First-principles data

Calculations on S-doped anatase TiO2 (1 S replacing O per 16 f.u.) (stress-free, space group P1, the ideal anatase cell's axes a ≤ b) with PBEsol on r²SCAN+rVV10 geometries (remark: not checked against measurements; functionals give different space groups) yield a mean Born effective charge of S along a of -0.48 e, a mean Born effective charge of S along b of -3.55 e and a mean Born effective charge of S along c of -1.55 e.